Simulation summary

[hybrid DFT (HSE06)] silicon pyrophosphate in P6_3/m, hexagonal, C substitutional on O, site 12i at 0.06 0.33 0.09: transition level above valence band (+2/+1) = 1.95 eV, transition level below conduction band (+2/+1) = 6.24 eV, transition level above valence band (-1/-2) = 4.25 eV, transition level below conduction band (-1/-2) = 3.93 eV
[DFT (r2SCAN)] Zr8N7 in C2/m, monoclinic: volume = 12.9 Å³/atom
[hybrid DFT (HSE06)] α-Al2O3 in R-3c, Ca on Al's site next to F on O's site: metastable transition level above valence band (-1/-2) = 7.17 eV, metastable transition level below conduction band (-1/-2) = 0.94 eV
[r²SCAN+rVV10 with HSE06 band edges] 2H-tungsten diselenide in P6_3/mmc, hexagonal, Si substitutional on Se: unpaired electrons (charge 0) = 0.00, unpaired electrons (charge -1) = 1, unpaired electrons (charge -2) = 0.00
[DD-RSH-CAM] nordenskiöldine (CaSn(BO3)2), N substitutional on O: transition level above valence band (+3/+2) = 0.84 eV, transition level below conduction band (+3/+2) = 7.15 eV, transition level above valence band (+2/+1) = 2.62 eV, transition level below conduction band (+2/+1) = 5.37 eV, transition level above valence band (+1/0) = 3.04 eV, transition level below conduction band (+1/0) = 4.95 eV
[r²SCAN with HSE06 band edges] Ba2ZnMoO6 in Fm-3m, cubic, H interstitial defect (remark: further charges may be stable): unpaired electrons (charge +1) = 0.00, unpaired electrons (charge 0) = 1
[r²SCAN with HSE06 band edges] Au3SbS3 in R3c, rhombohedral, As substitutional on S: emission width at 300 K (electron capture at charge 0) = 0.26 eV
[DFT (r2SCAN)] La3Ni3RhGe4 in Immm, orthorhombic, randomly substituted solid solution: mixing energy = 9.2 meV/atom, interaction parameter = 0.136 eV per shared site, density = 7.58 g/cm³, volume above Vegard's law = 0.1 %
[DFT (r2SCAN)] BaTe2O6 in Cmcm, orthorhombic, (010) facet, Ba-terminated, with O and 4 O beneath: tensile surface stress averaged over directions = -1.0 N/m
[r²SCAN+rVV10] Al2TeSe4 in I4/m, tetragonal, (100) facet, terminated by 2 Se, with Al2Te beneath: filled surface states above valence top = 0.10 eV, empty surface states below conduction bottom = 0.20 eV, tensile surface stress averaged over directions = 0.2 N/m
[r²SCAN with HSE06 band edges] wurtzite-derived Mg2SbN3 in Cmc21, O on N's site, site 8b at 0.16 0.17 0.39 (remark: further charges may be stable): unpaired electrons (charge +1) = 0.00, unpaired electrons (charge 0) = 1
[r²SCAN+U] CaMoF6 in R-3, rhombohedral, (0001) facet, terminated by a half layer of Ca, with 3 F beneath, from the bulk band edges: ionization energy = 7.70 eV